[r2SCAN+D4] BiAgSe₂ [Fdd2, No. 43]: energy gain from the polar distortion = 5.2 meV atom⁻¹
[r2SCAN+rVV10, an upper bound] BaSnF4 [P4/nmm]: energy gain from the polar distortion = 0.0 meV atom⁻¹, barrier height ΔE for switching the polarization from +P to −P = 0.0 meV atom⁻¹
[r2SCAN+rVV10, an upper bound] Ti₂Pb₃O₇ [Pmmn, No. 59]: energy gain from the polar distortion = 0.0 meV atom⁻¹, barrier height ΔE for switching the polarization from +P to −P = 0.0 meV atom⁻¹
[r2SCAN, an upper bound] YCs₂F₅ [P4/mmm, No. 123]: energy gain from the polar distortion = 0.0 meV atom⁻¹, barrier height ΔE for switching the polarization from +P to −P = 0.0 meV atom⁻¹